DFT results

* amorphous In-Zn mixed oxide with a molar In-to-Zn ratio of 2:1, O atom (bonded to 3 In and 1 Zn; 3.17 Å from the defect) at an O vacancy (charge 0; the missing O was bonded to 3 In and 1 Zn; nearest metals In at 1.7 Å, In at 2.2 Å, Zn at 2.3 Å, In at 2.7 Å and Zn at 3.4 Å): r2SCAN (remark: such values missed their lab check; a learned potential made the glass; it may ionize in a larger cell) C_Q(¹⁷O) -3.61 MHz, electric-field-gradient (EFG) asymmetry η 0.37
* Al diffusion along the Σ19 (331)[1-10] symmetric tilt grain boundary in fcc Cu: PBEsol (remark: the same calculation in r2SCAN missed its lab check) Al_Cu–V_Cu pair migration barrier along [11̄0] 0.64 eV, Al_Cu–V_Cu pair migration barrier along [116̄] 0.66 eV, migration activation energy Em of interstitial(cy) Al parallel to [11̄0] 0.52 eV, migration activation energy Em of interstitial(cy) Al parallel to [116̄] 0.68 eV
* reaction Br2* → 2 Br* on Al-terminated γ-TiAl(110): rev-vdW-DF2 (remark: this method missed its lab check; no saddle, as the path falls straight to the products; a reactant or product has no intact minimum) energy of the highest point on the proposed path relative to the gas-phase reactant -1.59 eV
* β-Si₃N₄(0001) surface with 6.0 NH₂ and 6.0 NH groups per nm², C atom (in C9H24N3Zr; bonded to 3 H and N; one of 3 alike) of the adsorbed product of the step N-H* + Zr(NEtMe)4 → N-Zr(NEtMe)3* + HNEtMe, 0.67 nm⁻² coverage: r2SCAN on r2SCAN+rVV10 geometries (remark: the product may have lower forms) Q_Bader of C (ground state) 0.39 e, Bader atomic charge q(C) in the core-hole final state, hole charge counted -0.75 e, Bader electrons gained by the adsorbate upon core-hole creation (overestimates the charge transfer) 0.11, initial-state C 1s CLS range over like atoms (max − min) 0.38 eV
* amorphous mixed oxide of indium, gallium and zinc in the atomic proportions 3:1:1, O atom (bonded to 1 In, 1 Ga and 2 Zn at 1.90 to 2.20 Å), quenched sample no. 5, free of defects: r2SCAN (remark: such values missed their lab check; a learned potential made the glass) C_Q(¹⁷O) -1.46 MHz, electric-field-gradient (EFG) asymmetry η 0.88
* alpha-aluminum oxide in R3̄c, Oᵢ-La_{Al} complex, charge +2, spin 1, about C1 symmetry, nucleus: O with 1 O at 1.32 Å, 1 Al at 1.79 Å and 1 La at 2.52 Å, part of the defect, 3.96 Å from the atom with the most spin: HSE06 Np↑ − Np↓ in the atom's PAW sphere 0.444 electrons
* wurtzite gallium(III) nitride in P6₃mc, Mn_{Ga}-Li_{Ga} complex, charge 0, spin 1, about Cs symmetry, nucleus: Ga with 4 N at 1.93 to 2.02 Å, 3.19 Å from the atom with the most spin: r2SCAN on HSE06 geometries ⁶⁹Ga quadrupole coupling constant 20.1 MHz, integrated spin magnetization in the atom's Voronoi volume 0.007 electrons
* hydroxylated monoclinic HfO2(-111), with 2.3 terminal OH and 2.3 bridging OH per nm², surface O atom (bonded to H and Hf, and to Mo of the adsorbate; accepting an H bond from O; 0.1 Å above the adsorbate-free surface's top heavy atom) beside intact adsorbed Mo(NtBu)2(NMe2)2, coverage 0.57 per nm²: r2SCAN+rVV10 bonded O–H distance 0.96 Å, bonded O–Hf distance 2.08 Å, oxygen–molybdenum bond distance to the adsorbate 2.43 Å, H···A hydrogen-bond length (accepted from O) 2.25 Å
* fcc Rh Σ9 (221)[11̄0] symmetrical tilt grain boundary containing Zn, replacing Rh, 1.15 solute atoms per nm²: r2SCAN + Landauer transport (remark: this method missed its lab check on pure metals' clean boundaries; may not be converged) increase in resistance-area product over the clean boundary 0.045 fΩ m², AR 0.449 fΩ m², mean reflection coefficient for electrons 50.4 %, G/A (Landauer) 1.121 ×10¹⁵ S/m²
* β-gallium(III) oxide in C2/m, Vac_{O}-Li_{Ga} complex, charge +1, spin 1/2, on the Ga site with 4 O at a mean 1.84 Å and the O site with 3 Ga at a mean 1.91 Å, about C1 symmetry, nucleus: O with 3 Ga at 1.86 to 2.01 Å, 2.53 Å from the atom with the most spin: HSE06 principal component of A(¹⁷O) with the smallest absolute value -8.47 MHz, intermediate-magnitude principal value of the ¹⁷O hyperfine tensor -8.53 MHz, ¹⁷O HFC principal value Aii (greatest in magnitude) -76.9 MHz, core-polarization contribution to the ¹⁷O isotropic hyperfine coupling constant 19.3 MHz
* amorphous mixed oxide of indium, gallium and zinc in the atomic proportions 1:4:1, Zn atom (bonded to 4 O; 2.40 Å from the defect) at interstitial H (charge +1; as a hydroxyl; nearest metals Ga at 2.3 Å, Zn at 2.4 Å, Zn at 2.4 Å, Ga at 2.7 Å and Ga at 3.0 Å): HSE06 on r2SCAN geometries (remark: such values missed their lab check; a learned potential made the glass; the sign means little, as η is near 1) C_Q(⁶⁷Zn) -29.5 MHz
* the reactant complex of the gas-phase protolysis In(NH2)F2 + NH3 → In(NH2)2F + HF, singlet: ωB97X-D3(BJ) H–F distance (bond formed in the reaction) 2.72 Å, H–F Mayer BO (bond made in the reaction) 0.00